Task: estimate the r²SCAN result for a Zn atom (bonded to 5 O; 3.29 Å from the defect) at an O vacancy holding one H (charge -1; as H on metal; the missing O was bonded to 2 Ga and 1 Zn; nearest metals Zn at 1.4 Å, Ga at 1.4 Å, Ga at 2.0 Å, Zn at 3.4 Å and Zn at 3.7 Å) in InGaZnO4 quenched into the amorphous state at 3 K ps⁻¹ (remark: not checked against measurements; a learned potential made the glass; it may ionize in a larger cell; metals trap two of the electrons, and in HSE06 such forms are almost never as stable as charge +1; without the cell's charged background, about 0.2 eV higher per unit of positive charge; with the core hole its sign may differ).
Answer: initial-state contribution to the Zn 1s binding energy shift from the average over Zn atoms in the defect-free film -0.01 eV and ΔE_B(Zn 1s, initial state) with respect to the same site in the defect-free cell -0.05 eV

Q: What does r²SCAN give for a Zn atom (bonded to 4 O; 3.27 Å from the defect) at an O vacancy holding one H (charge -1; as H on metal; the missing O was bonded to 1 In and 2 Ga; nearest metals Ga at 1.8 Å, In at 2.1 Å, Ga at 2.7 Å, In at 3.2 Å and Zn at 3.3 Å) in amorphous mixed oxide of indium, gallium and zinc in the atomic proportions 2:1:1 (remark: not checked against measurements; a learned potential made the glass; it may ionize in a larger cell; metals trap two of the electrons, and in HSE06 such forms are almost never as stable as charge +1; includes a lasting rearrangement of the glass; without the cell's charged background, about 0.2 eV higher per unit of positive charge; with the core hole its sign may differ)?
A: The initial-state contribution to the Zn 1s binding energy shift from the average over Zn atoms in the defect-free film is 0.38 eV and the ΔE_B(Zn 1s, initial state) with respect to the same site in the defect-free cell is 0.19 eV.